## silicon (001) (clean, 2x1 reconstruction), band of the wag of NH2 bonded to Si (one mode per cell) at the reacting site after the step NH3(g) → NH2* + H* (at the two atoms of one dimer (bare Si and bare Si)), cell area 2.4 nm²
GGA-PBEsol results
remark: not checked against measurements; the product may have lower forms; rough, from few k-points
in-plane infrared intensity I<sub>x</sub> + I<sub>y</sub> per cell: 110 km/mol

## amorphous HfO<sub>2</sub> surface with an OH density of 6.7 nm⁻², reaction SiMe2(nBu)(NMe2) → SiMe2(nBu)* + NMe2* (SiMe2(nBu)(NMe2) = butyl(dimethylamino)dimethylsilane), 1.19 nm² slab cell, gas phase at 10 Pa
transition-state theory on optB88-vdW//r2SCAN+rVV10 results
remark: r2SCAN+rVV10 missed its lab check on sticking probabilities; a lower path may exist; crowded by its periodic images; one patch of a glass that a learned potential made; with estimated vibrations
decadic logarithm of the rate coefficient in s⁻¹ for reaction out of the adsorbed state at 250 °C: -4.9

## amorphous SiO2 with 4.1 OH per nm², reaction O-H* + MoO2Cl2 → O-MoO2Cl* + HCl at a full inhibitor layer of butyltrihydroxysilane (bound by Si(nBu)(OH)3 + H* → SiC4H11O2* + H2O; 2.8 per nm²), 1.45 nm² cell
ωB97M-V//r2SCAN+rVV10 results
remark: not checked against measurements; one patch of a glass that a learned potential made; the slab has a lower form
reaction energy before product desorption, relative to the separated reactants: 0.09 eV

## initially clean amorphous InGaZnO<sub>4</sub> after adsorption of 6.0 HCl/nm², removal of one surface atom as H2O(g), 1.16 nm² surface cell
r2SCAN+rVV10 results
remark: not checked against measurements; a rebuilt layer, which a real surface needn't reach; an upper bound; one patch of a glass that a learned potential made
E<sub>rem</sub>, lowest value among the sites found, any ligands sourced from the surface: 1.16 eV

## amorphous Ga-Zn oxide (Ga:Zn = 1:2), Zn atom (neighbours O at 1.92, 1.99, 2.02 and 2.04 Å; H at 1.74 Å; nearest metal Zn at 2.82 Å; 1.74 Å from the defect) at interstitial H (charge 0; as H on metal; nearest metals Zn at 1.7 Å, Zn at 1.8 Å, Zn at 1.9 Å, Zn at 2.8 Å and Zn at 3.5 Å)
r²SCAN results
remark: a learned potential made the glass; the structure isn't a minimum in HSE06; this form is never the stable one in HSE06
s-orbital spin population in the atom's PAW sphere: -0.007 electrons
p-orbital spin population in the atom's PAW sphere: -0.006 electrons
d-orbital spin population in the atom's PAW sphere: 0.057 electrons

## α-Al<sub>2</sub>O<sub>3</sub>(0001) hydroxylated to 15.3 bridge-bonded OH per nm², ordered monolayer of the aminosilane C12H29NSi (O-H* + R-SiMe2(NMe2) → O-SiMe2R* + HNMe2, R = octyl), areal density 2.04 nm⁻², 2-molecule supercell
r2SCAN+rVV10 on rev-vdW-DF2 geometries results
remark: this kind of calculation missed its lab check; such changes were mostly too negative
work function change upon coating (vacuum level shift, no band bending): 0.64 eV

## dissociation of adsorbed MoHOCl<sub>3</sub> into adsorbed MoOCl<sub>3</sub> and H on Mo(110)
harmonic transition-state theory on rev-vdW-DF2 results
remark: this method missed its lab check on barriers; only an estimate, as no saddle converged
log₁₀ of the forward rate constant k<sub>f</sub> (s⁻¹) at 200 °C: 9.1
log₁₀ of the forward rate constant k<sub>f</sub> (s⁻¹) at 300 °C: 9.8
log₁₀ of the forward rate constant k<sub>f</sub> (s⁻¹) at 400 °C: 10.4
300 °C reverse rate constant per site at unit coverages, log10(k/s⁻¹): 5.3

## amorphous In-Ga-Zn-O (In:Ga:Zn = 5:1:3), H atom (neighbours In at 1.88 Å (which has 5 O), In at 2.06 Å (6 O); nearest O at 2.44 and 2.46 Å) at interstitial H (charge -1; as H on metal; nearest metals In at 1.9 Å, In at 2.1 Å, Ga at 2.2 Å, Zn at 3.0 Å and Zn at 3.1 Å)
r²SCAN results
remark: such values missed their lab check, which had only other elements; a learned potential made the glass; usually not the lowest form at this charge
²H C_Q: 0.030 MHz
electric-field-gradient (EFG) asymmetry η: 0.52